Computed values

When CaFeOTe (P21/m) (+2% biaxial strain in the (001) plane, other dimensions held) is calculated with PBEsol+DMFT, the maximum long-time d-shell magnetic moment in the paramagnetic phase is 3.776 μB and the largest instantaneous d-electron local moment is 3.810 μB.
We ran DFT (r2SCAN) on copper aluminum disulfide (Pmn2₁) and found that its onset energy of strong light absorption (abs. coeff. 10/μm) is 2.838 eV, its reflectance R at λ = 589 nm is 23.81 %, its n(589 nm) is 2.891 and its imaginary refractive index (589 nm) is 0.197. Experiment gives CuAlS2 (chalcopyrite, I-42d) a refractive index of 2.4.